Within PET-OMat-S+D3(BJ) (machine-learned potential), Bi at the La position in KLaS2 (potassium lanthanum sulfide) (R-3m, no. 166) (sublattice concentration 1/7) is found to have a substitution energy of 4.4 eV.
Cd at the Pd position in Au2PdSn (I-4m2, no. 119) (sublattice concentration 1/8) was studied in DFT (PBEsol), where its substitution energy equals 0.3 eV.
Within DFT (r2SCAN), Bi at the Sn position in Au3SnSb2 (I4/mmm, no. 139) (sublattice concentration 1/5) is found to have a substitution energy of 0.2 eV.
Within DFT (r2SCAN), Bi at the Al position (site 1 of 2) in rhombohedral aluminum carbide (sublattice concentration 1/28) is found to have a substitution energy of 7.6 eV.
Ge at the Sn position in BaAu2Sn (P63/mmc, no. 194) (sublattice concentration 1/8) was studied in DFT (PBEsol), where its substitution energy equals 0.4 eV.
Within PET-OMat-S (machine-learned potential), Pb at the Zn position in kesterite-type CZTS (sublattice concentration 1/4) is found to have a substitution energy of 1.6 eV.
Within DFT (r2SCAN), Al at the Ge position in Sc10Ge3Te3 (P31m, no. 157) (sublattice concentration 1/9) is found to have a substitution energy of 1.1 eV.
Within r2SCAN+rVV10, Mg at the Mn position in MnNiF6 (R-3, no. 148) (sublattice concentration 1/4) is found to have a substitution energy of 1.2 eV.
Within DFT (PBEsol), Hg at the In position in In2Al3Sb5 (Cm, no. 8) (sublattice concentration 1/6) (remark: doubtful) is found to have a substitution energy of 0.6 eV.
Within hybrid DFT (HSE06), Al substituting for Cd in AgCdInSe3 (Cm) (1 in 6) (remark: doubtful) is found to have a substitution energy of 0.3 eV.
Si substituting for As in Ga4P3As (Cmc21) (1 in 4) was studied in DFT (PBEsol), where its substitution energy equals 1.4 eV.
Al at the Zn position in Mg4Au2Zn (R-3m, no. 166) (sublattice concentration 1/7) was studied in PET-MAD-S 1.6 (machine-learned potential), where its substitution energy equals 0.2 eV.
Within DFT (r2SCAN), Au at the Ni position in NiGa5 (I4/mcm, no. 140) (sublattice concentration 1/4) (remark: doubtful) is found to have a substitution energy of 0.9 eV.
Within rVV10, As at the Sb position (next to 3 Se and 3 Te) in Sb2Se2Te (R3m, no. 160) (sublattice concentration 1/14) is found to have a substitution energy of 0.3 eV.
Within DFT (PBEsol), P substituting for N (site 6 of 6) in Sc3GaAl2N6 (P3m1) (1 in 18) is found to have a substitution energy of 1.6 eV.
O at the N position in Ca2IrInN (P4/mmm, no. 123) (sublattice concentration 1/6) was studied in DFT (PBEsol), where its substitution energy equals -1.7 eV.